Relaxed structures from a DFT study of GaMe3 adsorbed on bare Ru(10-10)

They can include metastable forms and reference structures, such as a clean host or a free molecule. Learned potentials proposed many of the starting structures, and made any amorphous part.

A slab (C3GaH9Ru64), relaxed in r2SCAN+rVV10 with the first 32 atoms held:
77
Lattice="10.788 0 0 -5.394 8.5036 0 0 0 29" pbc="T T F"
Ru 0 1.063 5
Ru 2.697 1.063 5
Ru 5.394 1.063 5
Ru 8.091 1.063 5
Ru -2.697 5.315 5
Ru 0 5.315 5
Ru 2.697 5.315 5
Ru 5.394 5.315 5
Ru -1.349 3.189 5.779
Ru 1.349 3.189 5.779
Ru 4.045 3.189 5.779
Ru 6.743 3.189 5.779
Ru -4.045 7.441 5.779
Ru -1.349 7.441 5.779
Ru 1.349 7.441 5.779
Ru 4.045 7.441 5.779
Ru 1.349 1.063 7.336
Ru 4.045 1.063 7.336
Ru 6.743 1.063 7.336
Ru 9.44 1.063 7.336
Ru -1.349 5.315 7.336
Ru 1.349 5.315 7.336
Ru 4.045 5.315 7.336
Ru 6.743 5.315 7.336
Ru 0 3.189 8.114
Ru 2.697 3.189 8.114
Ru 5.394 3.189 8.114
Ru 8.091 3.189 8.114
Ru -2.697 7.441 8.114
Ru 0 7.441 8.114
Ru 2.697 7.441 8.114
Ru 5.394 7.441 8.114
Ru -0.009 1.063 9.685
Ru 2.694 1.063 9.716
Ru 5.384 1.063 9.702
Ru 8.081 1.063 9.705
Ru -2.702 5.328 9.706
Ru -0.009 5.305 9.702
Ru 2.692 5.302 9.706
Ru 5.385 5.325 9.702
Ru -1.37 3.183 10.426
Ru 4.024 7.447 10.426
Ru 1.332 3.192 10.487
Ru 4.05 3.197 10.481
Ru 6.73 3.186 10.48
Ru -4.062 7.438 10.487
Ru -1.344 7.433 10.481
Ru 1.336 7.444 10.48
Ru 1.355 1.063 11.994
Ru 4.05 1.063 12.018
Ru 6.708 1.063 12.015
Ru 9.506 1.063 11.994
Ru -1.328 5.277 12.011
Ru 1.356 5.336 12.004
Ru 6.75 5.294 12.004
Ru 4.066 5.353 12.011
Ru 2.675 3.193 12.707
Ru 5.407 3.198 12.695
Ru 8.077 3.205 12.701
Ru -2.719 7.437 12.707
Ru 0.013 7.432 12.695
Ru 2.683 7.425 12.701
Ru 0.066 3.191 12.784
Ru 5.46 7.439 12.784
Ga 8.132 1.063 14.184
C 1.206 3.179 14.576
C -4.187 7.453 14.576
H 2.344 3.186 14.669
H -3.05 7.443 14.669
H 0.907 2.278 15.118
H 0.899 4.082 15.11
H 6.291 6.551 15.111
H -4.484 8.355 15.117
C 8.23 1.061 16.141
H 8.825 0.213 16.481
H 8.682 1.988 16.494
H 7.223 0.977 16.551

A slab (C3GaH9Ru64), relaxed in r2SCAN+rVV10 with the first 32 atoms held:
77
Lattice="10.788 0 0 -5.394 8.5036 0 0 0 29" pbc="T T F"
Ru 0 1.063 5
Ru 2.697 1.063 5
Ru 5.394 1.063 5
Ru 8.091 1.063 5
Ru -2.697 5.315 5
Ru 0 5.315 5
Ru 2.697 5.315 5
Ru 5.394 5.315 5
Ru -1.349 3.189 5.779
Ru 1.349 3.189 5.779
Ru 4.045 3.189 5.779
Ru 6.743 3.189 5.779
Ru -4.045 7.441 5.779
Ru -1.349 7.441 5.779
Ru 1.349 7.441 5.779
Ru 4.045 7.441 5.779
Ru 1.349 1.063 7.336
Ru 4.045 1.063 7.336
Ru 6.743 1.063 7.336
Ru 9.44 1.063 7.336
Ru -1.349 5.315 7.336
Ru 1.349 5.315 7.336
Ru 4.045 5.315 7.336
Ru 6.743 5.315 7.336
Ru 0 3.189 8.114
Ru 2.697 3.189 8.114
Ru 5.394 3.189 8.114
Ru 8.091 3.189 8.114
Ru -2.697 7.441 8.114
Ru 0 7.441 8.114
Ru 2.697 7.441 8.114
Ru 5.394 7.441 8.114
Ru -0.003 1.063 9.716
Ru 2.687 1.063 9.702
Ru 5.384 1.063 9.705
Ru 8.082 1.063 9.685
Ru -2.706 5.305 9.702
Ru -0.005 5.302 9.706
Ru 2.688 5.325 9.702
Ru 5.389 5.328 9.706
Ru 6.721 3.183 10.426
Ru 1.327 7.447 10.426
Ru -1.365 3.192 10.487
Ru 1.353 3.197 10.481
Ru 4.033 3.186 10.48
Ru -4.042 7.433 10.481
Ru -1.361 7.444 10.48
Ru 4.029 7.438 10.487
Ru 1.353 1.063 12.018
Ru 4.011 1.063 12.015
Ru 6.809 1.063 11.994
Ru 9.446 1.063 11.994
Ru -1.341 5.336 12.004
Ru 4.053 5.294 12.004
Ru 6.763 5.277 12.011
Ru 1.369 5.353 12.011
Ru -0.022 3.193 12.707
Ru 2.71 3.198 12.695
Ru 5.38 3.205 12.702
Ru -2.684 7.432 12.695
Ru -0.014 7.425 12.701
Ru 5.372 7.437 12.707
Ru 8.157 3.191 12.784
Ru 2.763 7.439 12.784
Ga 5.436 1.063 14.184
C -1.491 3.179 14.576
C 3.903 7.452 14.577
H -0.353 3.188 14.669
H 5.041 7.444 14.669
H 9 2.277 15.118
H -1.8 4.081 15.11
H 3.595 6.549 15.11
H 3.604 8.353 15.118
C 5.531 1.061 16.142
H 6.009 0.146 16.491
H 4.521 1.114 16.55
H 6.1 1.925 16.486

A slab (C3GaH9Ru64), relaxed in rev-vdW-DF2 with the first 32 atoms held:
77
Lattice="10.8452 0 0 -5.4226 8.5487 0 0 0 29.1537" pbc="T T F"
Ru 0 1.069 5.027
Ru 2.711 1.069 5.027
Ru 5.423 1.069 5.027
Ru 8.134 1.069 5.027
Ru -2.711 5.343 5.027
Ru 0 5.343 5.027
Ru 2.711 5.343 5.027
Ru 5.423 5.343 5.027
Ru -1.356 3.206 5.81
Ru 1.356 3.206 5.81
Ru 4.066 3.206 5.81
Ru 6.779 3.206 5.81
Ru -4.066 7.48 5.81
Ru -1.356 7.48 5.81
Ru 1.356 7.48 5.81
Ru 4.066 7.48 5.81
Ru 1.356 1.069 7.375
Ru 4.066 1.069 7.375
Ru 6.779 1.069 7.375
Ru 9.49 1.069 7.375
Ru -1.356 5.343 7.375
Ru 1.356 5.343 7.375
Ru 4.066 5.343 7.375
Ru 6.779 5.343 7.375
Ru 0 3.206 8.157
Ru 2.711 3.206 8.157
Ru 5.423 3.206 8.157
Ru 8.134 3.206 8.157
Ru -2.711 7.48 8.157
Ru 0 7.48 8.157
Ru 2.711 7.48 8.157
Ru 5.423 7.48 8.157
Ru -0.003 1.065 9.754
Ru 2.711 1.068 9.75
Ru 5.424 1.068 9.75
Ru 8.137 1.065 9.754
Ru -2.712 5.344 9.75
Ru 0.001 5.344 9.75
Ru 2.714 5.347 9.754
Ru 5.42 5.347 9.754
Ru -1.355 3.207 10.514
Ru 1.356 3.206 10.514
Ru 4.067 3.205 10.514
Ru 6.778 3.206 10.514
Ru -4.071 7.48 10.531
Ru -1.355 7.48 10.534
Ru 1.36 7.48 10.531
Ru 4.067 7.48 10.552
Ru 1.364 1.079 12.07
Ru 4.067 1.079 12.076
Ru 6.771 1.079 12.07
Ru 9.49 1.081 12.073
Ru -1.356 5.332 12.076
Ru 1.348 5.332 12.07
Ru 4.067 5.33 12.072
Ru 6.787 5.332 12.07
Ru -2.69 7.48 12.742
Ru -0.021 7.48 12.743
Ru 0.001 3.202 12.756
Ru 2.71 3.21 12.756
Ru 5.424 3.21 12.756
Ru 8.133 3.202 12.756
Ru 2.684 7.48 12.783
Ru 5.451 7.48 12.783
H 2.625 6.533 14.748
H 5.513 6.533 14.747
H 2.635 8.399 14.77
H 5.503 8.399 14.769
C 2.496 7.46 15.368
C 5.643 7.46 15.367
H -4.189 7.459 15.786
H 1.483 7.459 15.787
Ga 4.07 7.425 16.572
C 4.056 7.365 18.534
H 3.272 6.683 18.892
H 5.027 7.048 18.935
H 3.83 8.369 18.922

A slab (C3GaH9Ru64), relaxed in vdW-DF2 with the first 32 atoms held:
77
Lattice="11.1785 0 0 -5.5893 8.8114 0 0 0 30.0498" pbc="T T F"
Ru 0 1.101 5.181
Ru 2.795 1.101 5.181
Ru 5.589 1.101 5.181
Ru 8.384 1.101 5.181
Ru -2.795 5.507 5.181
Ru 0 5.507 5.181
Ru 2.795 5.507 5.181
Ru 5.589 5.507 5.181
Ru -1.398 3.304 5.988
Ru 1.398 3.304 5.988
Ru 4.191 3.304 5.988
Ru 6.987 3.304 5.988
Ru -4.191 7.71 5.988
Ru -1.398 7.71 5.988
Ru 1.398 7.71 5.988
Ru 4.191 7.71 5.988
Ru 1.398 1.101 7.602
Ru 4.191 1.101 7.602
Ru 6.987 1.101 7.602
Ru 9.782 1.101 7.602
Ru -1.398 5.507 7.602
Ru 1.398 5.507 7.602
Ru 4.191 5.507 7.602
Ru 6.987 5.507 7.602
Ru 0 3.304 8.408
Ru 2.795 3.304 8.408
Ru 5.589 3.304 8.408
Ru 8.384 3.304 8.408
Ru -2.795 7.71 8.408
Ru 0 7.71 8.408
Ru 2.795 7.71 8.408
Ru 5.589 7.71 8.408
Ru 2.795 1.1 10.05
Ru -2.795 5.51 10.05
Ru -0.002 1.103 10.051
Ru 5.591 1.102 10.051
Ru 8.384 1.099 10.053
Ru 0.002 5.508 10.051
Ru 2.795 5.51 10.053
Ru 5.588 5.507 10.052
Ru -1.398 3.306 10.839
Ru 1.398 3.304 10.839
Ru 4.191 3.304 10.839
Ru 6.987 3.306 10.839
Ru -4.198 7.711 10.847
Ru -1.391 7.711 10.851
Ru 1.399 7.711 10.856
Ru 4.192 7.711 10.86
Ru 1.402 1.109 12.456
Ru 4.19 1.108 12.458
Ru 6.982 1.111 12.453
Ru 9.785 1.112 12.453
Ru -1.399 5.501 12.458
Ru 1.393 5.5 12.454
Ru 4.195 5.498 12.455
Ru 6.99 5.501 12.457
Ru 0 3.305 13.148
Ru 2.794 3.307 13.147
Ru 5.59 3.305 13.148
Ru 8.384 3.303 13.148
Ru -2.791 7.71 13.138
Ru -0.019 7.71 13.139
Ru 5.61 7.713 13.135
Ru 2.788 7.712 13.165
H 2.944 8.55 15.36
H 3.001 6.752 15.583
H -4.971 8.575 15.945
C 2.791 7.714 16.065
H 1.762 7.73 16.421
H 6.367 6.918 16.538
C 6.113 7.941 16.833
Ga 4.215 7.985 17.492
H -4.351 8.277 17.585
C 3.661 8.286 19.4
H 8.766 0.451 19.48
H 2.935 7.53 19.704
H 4.515 8.26 20.076

A slab (C3GaH9Ru64), relaxed in rev-vdW-DF2 with the first 32 atoms held:
77
Lattice="10.8452 0 0 -5.4226 8.5487 0 0 0 29.1537" pbc="T T F"
Ru 0 1.069 5.027
Ru 2.711 1.069 5.027
Ru 5.423 1.069 5.027
Ru 8.134 1.069 5.027
Ru -2.711 5.343 5.027
Ru 0 5.343 5.027
Ru 2.711 5.343 5.027
Ru 5.423 5.343 5.027
Ru -1.356 3.206 5.81
Ru 1.356 3.206 5.81
Ru 4.066 3.206 5.81
Ru 6.779 3.206 5.81
Ru -4.066 7.48 5.81
Ru -1.356 7.48 5.81
Ru 1.356 7.48 5.81
Ru 4.066 7.48 5.81
Ru 1.356 1.069 7.375
Ru 4.066 1.069 7.375
Ru 6.779 1.069 7.375
Ru 9.49 1.069 7.375
Ru -1.356 5.343 7.375
Ru 1.356 5.343 7.375
Ru 4.066 5.343 7.375
Ru 6.779 5.343 7.375
Ru 0 3.206 8.157
Ru 2.711 3.206 8.157
Ru 5.423 3.206 8.157
Ru 8.134 3.206 8.157
Ru -2.711 7.48 8.157
Ru 0 7.48 8.157
Ru 2.711 7.48 8.157
Ru 5.423 7.48 8.157
Ru -0.008 1.069 9.735
Ru 5.414 1.069 9.749
Ru -0.008 5.335 9.749
Ru 5.415 5.352 9.749
Ru 2.709 1.069 9.762
Ru 8.126 1.069 9.753
Ru 2.707 5.332 9.753
Ru -2.716 5.355 9.753
Ru -1.374 3.2 10.48
Ru 1.34 3.209 10.537
Ru 4.071 3.213 10.532
Ru 6.767 3.203 10.53
Ru -4.083 7.477 10.538
Ru -1.352 7.474 10.532
Ru 1.344 7.483 10.53
Ru 4.048 7.486 10.48
Ru 1.362 1.069 12.053
Ru 4.072 1.069 12.077
Ru 6.746 1.069 12.073
Ru 9.552 1.069 12.057
Ru -1.336 5.308 12.07
Ru 6.786 5.322 12.063
Ru 1.363 5.364 12.063
Ru 4.086 5.378 12.07
Ru 0.066 3.209 12.843
Ru 2.689 3.209 12.772
Ru 5.436 3.214 12.761
Ru 8.122 3.221 12.764
Ru -2.734 7.477 12.772
Ru 0.014 7.472 12.761
Ru 2.7 7.465 12.764
Ru 5.488 7.477 12.844
Ga 8.159 1.069 14.269
C 1.214 3.189 14.644
C -4.209 7.498 14.644
H 2.359 3.205 14.744
H -3.064 7.478 14.744
H 0.918 2.276 15.184
H 0.895 4.094 15.182
H 6.315 6.593 15.183
H -4.503 8.411 15.184
C 8.257 1.067 16.245
H 8.696 0.123 16.593
H 8.872 1.912 16.583
H 7.242 1.171 16.652

A slab (C3GaH9Ru64), relaxed in vdW-DF2 with the first 32 atoms held:
77
Lattice="11.1785 0 0 -5.5893 8.8114 0 0 0 30.0498" pbc="T T F"
Ru 0 1.101 5.181
Ru 2.795 1.101 5.181
Ru 5.589 1.101 5.181
Ru 8.384 1.101 5.181
Ru -2.795 5.507 5.181
Ru 0 5.507 5.181
Ru 2.795 5.507 5.181
Ru 5.589 5.507 5.181
Ru -1.398 3.304 5.988
Ru 1.398 3.304 5.988
Ru 4.191 3.304 5.988
Ru 6.987 3.304 5.988
Ru -4.191 7.71 5.988
Ru -1.398 7.71 5.988
Ru 1.398 7.71 5.988
Ru 4.191 7.71 5.988
Ru 1.398 1.101 7.602
Ru 4.191 1.101 7.602
Ru 6.987 1.101 7.602
Ru 9.782 1.101 7.602
Ru -1.398 5.507 7.602
Ru 1.398 5.507 7.602
Ru 4.191 5.507 7.602
Ru 6.987 5.507 7.602
Ru 0 3.304 8.408
Ru 2.795 3.304 8.408
Ru 5.589 3.304 8.408
Ru 8.384 3.304 8.408
Ru -2.795 7.71 8.408
Ru 0 7.71 8.408
Ru 2.795 7.71 8.408
Ru 5.589 7.71 8.408
Ru -0.012 1.102 10.032
Ru -0.01 5.5 10.049
Ru 5.58 5.515 10.049
Ru 2.791 1.102 10.067
Ru 5.579 1.102 10.05
Ru 8.374 1.102 10.055
Ru -2.801 5.518 10.055
Ru 2.789 5.497 10.055
Ru -1.418 3.297 10.793
Ru 4.172 7.718 10.793
Ru 1.375 3.308 10.862
Ru 4.191 3.315 10.868
Ru 6.974 3.3 10.851
Ru -4.214 7.707 10.862
Ru -1.398 7.7 10.868
Ru 1.385 7.715 10.851
Ru 1.405 1.102 12.429
Ru 9.86 1.102 12.437
Ru -1.369 5.454 12.449
Ru 1.411 5.529 12.441
Ru 7 5.486 12.441
Ru 4.22 5.561 12.449
Ru 4.208 1.102 12.458
Ru 6.946 1.102 12.46
Ru 2.782 3.306 13.147
Ru 5.605 3.321 13.149
Ru -2.807 7.708 13.147
Ru 0.016 7.693 13.15
Ru 8.372 3.318 13.157
Ru 2.783 7.697 13.158
Ru 0.072 3.311 13.258
Ru 5.661 7.704 13.258
Ga 8.412 1.102 14.701
C 1.101 3.284 15.174
C -4.492 7.732 15.175
H 2.216 3.302 15.263
H -3.377 7.713 15.264
H 0.773 2.375 15.683
H 0.746 4.178 15.691
H 6.331 6.839 15.693
H -4.818 8.642 15.683
C 8.573 1.103 16.717
H 9.301 0.346 17.013
H 8.9 2.086 17.053
H 7.602 0.867 17.152
